Co2 Ni3 (C2/m) / r²SCAN+rVV10 / density of states within about 0.4 eV of the Fermi level 0.922 states/eV per atom / spin polarisation near the Fermi level -70.52 % / largest spin moment on one atom 1.985 μB
Ge2 Mo1 Si2 W1 (P4/mmm), (110) face, 4.6 Å thick / PBEsol / surface energy 2.1 J/m²
Hf4CuZn (P4/mcc), (101) surface, 3.9 Å film / HSE06 (remark: doubtful: it includes the strain energy of another functional's geometry) / surface energy 1.8 J/m²
Ta2W3S5Se5 (Cm), P substituting for Se (site 1 of 5), 1 in 15 / r²SCAN+D3(BJ) / substitution energy 1.3 eV